Calculated properties

When a neutral vacancy on the W sublattice (site 1 of 2) in hexagonal W3Cr2N5 (P-6m2) (40-atom simulation cell) is calculated with optB86b-vdW, the density of states N(E) averaged over approximately EF ± 0.4 eV is 0.632 states/eV per atom.